First-principles data

- amorphous SiO2 surface with an OH density of 4.1 nm⁻², (ethylcyclopentadienyl)(pyrrolyl)ruthenium adsorbed on a full inhibitor layer of acetic acid (bound by AcOH + OH* → C2H3O2* + H2O; 3.4 per nm²), less one molecule per cell,, 1.45 nm² supercell, gas pressure 10 Pa: transition-state theory on HSE06-D3(BJ)//r²SCAN+rVV10 (remark: not checked against measurements; one patch of a glass that a learned potential made; the slab has a lower form; with estimated vibrations) log10 of the equilibrium fractional coverage by the intact molecule at 250 °C, ignoring reactions -3.9
- bare W(110), (cyclopentadienyl)tris(dimethylamido)hafnium adsorbed on a full inhibitor layer of (dimethylamino)trimethylsilane (bound by SiMe3(NMe2) → SiC5H14N* + ½ H2; 2.0 per nm²), less one molecule per cell,, 1.48 nm² cell, gas at 10 Pa: transition-state theory on optB88-vdW//r²SCAN+rVV10 (remark: not checked against measurements; with estimated vibrations) log10 of the equilibrium fractional coverage by the intact molecule at 250 °C, ignoring reactions -1.0
- bare Ru(0001), tricarbonyl(trimethylenemethane)ruthenium adsorbed on a full inhibitor layer of 1,3-dimethylimidazol-2-ylidene (bound by IMe → C5H7N2* + ½ H2; 3.8 per nm²), less one molecule per cell,, 1.57 nm² cell, gas at 10 Pa: transition-state theory on rev-vdW-DF2//r²SCAN+rVV10 (remark: not checked against measurements; the adsorbed precursor has a lower state, perhaps behind a barrier; with estimated vibrations) log10 of the equilibrium fractional coverage by the intact molecule at 250 °C, ignoring reactions -7.7
- amorphous Al2O3 surface with an OH density of 7.2 nm⁻², Mo(CO)6 adsorbed on a full inhibitor layer of ethanethiol (bound by EtSH + OH* → C2H5S* + H2O; 4.5 per nm²), 1.11 nm² supercell, gas pressure 10 Pa: transition-state theory on r²SCAN+rVV10 (remark: not checked against measurements; one patch of a glass that a learned potential made; the slab has a lower form; with estimated vibrations) log10 of the equilibrium fractional coverage by the intact molecule at 250 °C, ignoring reactions -8.7
- amorphous HfO2 surface with an OH density of 6.7 nm⁻², (cyclopentadienyl)tris(dimethylamido)hafnium adsorbed on a full inhibitor layer of hexafluoroacetylacetone (enol) (bound by Hhfac + OH* → C5HO2F6* + H2O; 2.5 per nm²), less one molecule per cell,, 1.19 nm² supercell, gas pressure 10 Pa: transition-state theory on r²SCAN+rVV10 (remark: not checked against measurements; one patch of a glass that a learned potential made; the reference layer relaxed to a lower form; with estimated vibrations) log10 of the equilibrium fractional coverage by the intact molecule at 250 °C, ignoring reactions -6.3
- amorphous Si3N4 with 4.3 NH2 and 4.3 NH per 100 Å² of surface, MoO2Cl2 adsorbed on a full inhibitor layer of CF3COOH (bound by CF3COOH + NH2* → C2O2F3* + NH3; 3.4 per nm²), 1.16 nm² supercell, gas pressure 10 Pa: transition-state theory on optB88-vdW//r²SCAN+rVV10 (remark: not checked against measurements; one patch of a glass that a learned potential made; the slab has a lower form; with estimated vibrations) log10 of the equilibrium fractional coverage by the intact molecule at 400 °C, ignoring reactions -7.5